Simulation summary

zinc-blende boron phosphide (space group F-43m, #216), at 20 GPa / r²SCAN / directional harmonic mean hole mass ⟨1/m_h*⟩⁻¹: 0.260 m₀